Calculated properties

Task: estimate the r2SCAN result for the lutetium chromium oxide LuCrO2 (P2/c, monoclinic).
Answer: TN 273 K

Q: What does r2SCAN give for the copper vanadium oxide Cu2VO5 (Pnnm, orthorhombic)?
A: The TN is 41 K, the bandwidth of spin-wave excitations is 94 meV and the largest spin-wave velocity is 49 km s⁻¹.

Task: estimate the r2SCAN result for the rubidium chromium sulfide RbCr3S5 (C2/m, monoclinic).
Answer: TN 126 K, mean-field critical temperature 290 K and asymptotic Curie temperature 50 K

Task: estimate the r2SCAN result for the Fe-Ru-Rh-Ir compound FeRuRh2Ir4 (P4/mmm, tetragonal) (remark: With all its spins parallel, the crystal lies 14 meV per spin above this order in r2SCAN, which is far less than in the model. So its spins don't follow the model, and none of these values can be relied on).
Answer: TN 329 K, mean-field critical temperature 416 K, asymptotic Curie temperature -108 K, bandwidth of spin-wave excitations 107 meV and largest spin-wave velocity 49 km s⁻¹